{"formula": "α-cristobalite SiO2(101) with 4.9 single silanols per nm²", "case": "band of the Si-O stretch of OH bonded to Si (mixed with the motion of the slab's own bonds; the lower in wavenumber of 2 such; 2 modes per cell) at the reacting site after the step O-H* + SiMe3(NC4H8) → O-SiMe2(NC4H8)* + CH4, 1.6 nm² cell", "xc": "r2SCAN+rVV10", "remark": "such values missed their lab check in r2SCAN+rVV10; the product may have lower forms", "ω_harm (lowest mode of the band) [cm-1]": 906, "ω_harm (highest mode of the band) [cm-1]": 915}
{"formula": "amorphous indium gallium zinc oxide with an atomic ratio of In:Ga:Zn = 10:1:1", "case": "O atom (bonded to 3 In and 1 Zn; 2.94 Å from the defect) at an O vacancy with one H 2.1 Å away (charge -1; as H on metal; the missing O was bonded to 3 In and 1 Zn; the metals nearest to the vacant site are In at 1.6 Å, In at 1.8 Å, Zn at 2.4 Å, In at 2.8 Å and In at 3.5 Å)", "xc": "LAK on r2SCAN geometries", "remark": "such values missed their lab check; a learned potential made the glass; it may ionize in a larger cell; metals trap two of the electrons, and in HSE06 such forms are almost never as stable as charge +1", "¹⁷O C_Q [MHz]": -3.48}
{"formula": "gaseous Y(NH2)(NEtMe)", "case": "name: amido(ethylmethylamido)yttrium", "xc": "ωB97M-V//ωB97X-D3(BJ)", "remark": "not checked against measurements", "adiabatic ionization potential with rearrangement of the cation [eV]": 5.09}
{"formula": "EtCpH adsorbed on the Ir(100) surface", "case": "EtCpH: 1-ethylcyclopentadiene", "xc": "rev-vdW-DF2", "d_min(C–Ir), adsorbate C to surface Ir [Å]": 2.14, "r_max(C–C), adsorbate-internal bonds [Å]": 1.54}
{"formula": "H-containing amorphous SiOCN (11 at.% H, simulated as Si₄₀O₄₀N₁₈C₁₀H₁₄)", "case": "reaction Si-N + CH3OH → Si-OCH3 + H-N of one molecule with one Si-N bond, for a single 1.75 Å bond selected for a low-lying final state, target Si attached to 2 O and 2 N, leaving N 3-fold coordinated by Si at 125° and 126° to the bond", "xc": "PBE0-D3(BJ) on r2SCAN+rVV10 geometries", "remark": "the glass is a bond-switching model", "calculated supercell bandgap at the Γ point prior to insertion of the molecule [eV]": 6.04, "calculated HOMO–LUMO gap of the reactant-complex cell at Γ [eV]": 6.06, "calculated band gap Eg at Γ for the transition structure [eV]": 6.18, "calculated Γ-point electronic gap of the cell in the reaction's final state [eV]": 6.05}
{"formula": "a-InGaZnO₄ at a low density of 4.75 g/cm³", "case": "O atom (neighbours Ga at 1.84 Å (which has 4 O), In at 2.12 Å (3 O), Zn at 2.13 Å (4 O), In at 2.21 Å (6 O); 3.18 Å from the defect) at an O vacancy holding one H (charge -1; as H on metal; the missing O was bonded to 3 In; nearest metals In at 1.7 Å, In at 1.7 Å, In at 2.2 Å, Zn at 3.1 Å and Zn at 3.3 Å)", "xc": "LAK ΔSCF on r2SCAN geometries", "remark": "not checked against measurements; a learned potential made the glass; it may ionize in a larger cell; metals trap two of the electrons, and in HSE06 such forms are almost never as stable as charge +1; without the cell's charged background, about 0.2 eV higher per unit of positive charge", "EB(O 1s) − ⟨EB(O 1s, defect-free film)⟩ [eV]": -0.57}
{"formula": "hydroxylated α-Al₂O₃ (0001) with a bridging OH density of 15.3 nm⁻²", "case": "reaction O-H* + SnMe(NMe2)3 → O-SnMe(NMe2)2* + HNMe2 (first ligand exchange), 1.37 nm² supercell", "xc": "r2SCAN+rVV10", "remark": "not checked against measurements", "adsorption energy E_ads of the reactant (negative = exothermic) [eV]": -1.15, "E(separated products) − E(separated reactants) at the best site found [eV]": -1.42, "relative energy of the adsorbed product state before desorption (separated reactants = 0) [eV]": -0.47}
{"formula": "anosovite-type Ta₃N₅", "case": "substitutional La impurity at the Ta site (La_{Ta}), occupying 8f with 6 N neighbours averaging 2.09 Å, pure elements as chemical-potential references", "xc": "HSE06", "remark": "a hybrid suits this metal reservoir poorly; not checked against measurements", "energy of formation for net charge +4 with the electron chemical potential at the VBM [eV]": -0.22}
{"formula": "bare InP(110) following chlorine adsorption, 10.9 × 10¹⁴ cm⁻² Cl added", "case": "removal of one surface atom as InCl3(g), 1.47 nm² surface cell", "xc": "HSE06//r2SCAN+rVV10", "remark": "not checked against measurements; a rebuilt layer, which a real surface needn't reach; an upper bound", "ΔE_rem (minimum over sites found, any ligands supplied by the surface) [eV]": 1.13}
{"formula": "single silver adatom at the B-type step edge, with its triangular microfacet, on ruthenium (0001)", "xc": "r2SCAN+rVV10", "remark": "the slab's magnetism may be an artefact", "energy at the lower step edge relative to the terrace [eV]": -0.426}
{"formula": "SiH2I adsorbed on Si-terminated MnP-type RhSi(011) (axes b < a < c) precovered with 8.2 I per nm²", "case": "1.58 nm² cell", "xc": "rev-vdW-DF2", "remark": "this method missed its lab check on clean surfaces; the layer rearranges into a higher form than its reference, and a lower one may exist; an adsorbed state may be short-lived", "formation energy E_f with respect to gaseous SiH₄, HI and H₂ [eV]": -0.17, "shift in adsorption energy vs. the clean surface (positive if weaker) [eV]": 2.15}
{"formula": "AlSb", "sg": "F-43m", "case": "[111] tensile deformation with full transverse and shear relaxation", "xc": "r²SCAN", "E_strain at tensile strain ε = 15% [meV/atom]": 170.2, "E_strain at tensile strain ε = 17.5% [meV/atom]": 218.8, "E_strain at tensile strain ε = 20% [meV/atom]": 267.2}